Computed values

Q: What does DFT-LDA give for an ultrathin sheet of Ca2SCl2 (No. 166) (1-layer)?
A: The valence band maximum below the vacuum level is 7.38 eV.

Task: estimate the HISS result for a (101)-oriented surface of BaCaPb (No. 129) (thickness t = 4.4 Å).
Answer: valence band maximum below the vacuum level 2.55 eV

Task: estimate the HSE12s result for a (10-10)-oriented surface of NaTl2CrCl6 (No. 164) (thickness t = 6.0 Å).
Answer: valence band maximum below the vacuum level 7.55 eV

Q: What does rVV10 give for an ultrathin sheet of Pd2S3 (No. 59) (2-layer slab)?
A: The valence band maximum below the vacuum level is 5.10 eV.

Task: estimate the vdW-DF2 result for an ultrathin sheet of In2S3.
Answer: valence band maximum below the vacuum level 7.07 eV

Task: estimate the GGA-PBEsol result for the (001) surface of rutile HfO2 (P42/mnm) (9.6 Å film).
Answer: valence band maximum below the vacuum level 6.05 eV

Task: estimate the r2SCAN+D3(BJ) result for an ultrathin sheet of BiIn3Sb2Te9 (No. 8) (2-layer slab) (remark: doubtful).
Answer: valence band maximum below the vacuum level 5.30 eV

Q: What does TASK give for a (100)-oriented surface of ordered Cd0.5Hg0.5S (No. 33) (thickness t = 10.8 Å)?
A: The valence band maximum below the vacuum level is 5.91 eV.

Q: What does GGA-PBEsol give for a (100)-oriented surface of NaZnAsO4 (No. 82) (thickness t = 12.8 Å)?
A: The valence band maximum below the vacuum level is 6.94 eV.

Task: estimate the HSEsol+SOC result for a (11-20)-oriented surface of BiGaTeO6 (No. 149) (thickness t = 10.4 Å).
Answer: valence band maximum below the vacuum level 7.84 eV

Q: What does DFT-LDA give for an ultrathin sheet of Sn3S4Se2 (No. 12) (2-layer slab)?
A: The valence band maximum below the vacuum level is 6.23 eV.

Q: What does r2SCAN+D3(BJ) give for an ultrathin sheet of MgSn4ZnO6 (No. 8) (2-layer slab) (remark: doubtful)?
A: The valence band maximum below the vacuum level is 5.00 eV.

Task: estimate the GGA-PBEsol result for a (100)-oriented surface of ordered Rb0.8K0.2F (No. 139) (thickness t = 3.9 Å).
Answer: valence band maximum below the vacuum level 5.66 eV

Task: estimate the r2SCAN meta-GGA result for a (100)-oriented surface of SnHg3Se4 (No. 121) (thickness t = 15.7 Å).
Answer: valence band maximum below the vacuum level 4.76 eV

Task: estimate the GGA-PBEsol result for a (010)-oriented surface of Al4GaP3As2 (No. 8) (thickness t = 5.9 Å).
Answer: valence band maximum below the vacuum level 5.45 eV

Q: What does HISS give for a (10-10)-oriented surface of Sc2S3 (No. 167) (thickness t = 7.4 Å)?
A: The valence band maximum below the vacuum level is 7.37 eV.